According to r2SCAN, RbHf6Ti9C12O6 [P-31m] has a calculated Eg of 0.00 eV.
According to HSE06, Cs1 F2 Nb1 O5 W1 [#1] has a calculated Eg of 4.41 eV.
According to r2SCAN, Ba2 Hf1 O8 Sc2 Sr2 Te2 Zn1 [#119] has a calculated Eg of 2.53 eV.
At the r2SCAN level, Ta3Ru8Al5 [Pm-3m] shows a calculated Eg of 0.00 eV.
At the HSE06 level, rhombohedral BiAlO3 shows a calculated Eg of 4.07 eV.
At the HSE06 level, N2 O4 [#14] shows a calculated Eg of 4.21 eV.
At the r2SCAN level, F6 K3 La1 [#14] shows a calculated Eg of 7.08 eV.
According to HSE06, BaZn3Se4 [P3121] has a calculated Eg of 2.35 eV.
At the r2SCAN level, YbMgHf2S6 [C2/m] shows a calculated Eg of 0.08 eV.
At the HSE06 level, Li1 N2 Na1 Sn2 [#26] shows a calculated Eg of 1.70 eV.
According to r2SCAN, N8 Na3 Zr6 [#164] has a calculated Eg of 0.00 eV.
According to HSE06, O5 S1 Sn1 [#52] has a calculated Eg of 4.75 eV.
According to HSE06, As1 B1 O6 Si1 [#4] has a calculated Eg of 6.75 eV.
According to HSE06, O3 Rh1 Sc1 [#148] has a calculated Eg of 3.47 eV.
According to HSE06, F16 Mo1 O16 P8 Tl7 [#12] has a calculated Eg of 0.00 eV.
At the HSE06 level, Al1 Ca1 O6 Sr1 Ta1 [#146] shows a calculated Eg of 5.56 eV.
According to r2SCAN, O39 S1 Sr16 W8 [#1] has a calculated Eg of 3.12 eV.
At the r2SCAN level, C3 Mo3 Nb1 [#221] shows a calculated Eg of 0.00 eV.
According to HSE06, N13 Sc9 Ti3 [#146] has a calculated Eg of 1.44 eV.
According to G₀W₀@HSE06 with spin-orbit coupling, As1 Hf3 N3 [#12] (start: HSE06) has a calculated Eg of 1.12 eV.
At the r²SCAN+U+rVV10 level, Gd1 Ge14 Na1 O48 Ti16 [#146] shows a calculated Eg of 1.41 eV.
According to HSE06, Al1 I6 La1 [#2] has a calculated Eg of 3.74 eV.
At the HSE06 level, Bi1 Cs3 O3 [#198] shows a calculated Eg of 4.28 eV.
At the r2SCAN level, Hf2Zr4Fe9Co3 [P-3m1] shows a calculated Eg of 0.00 eV.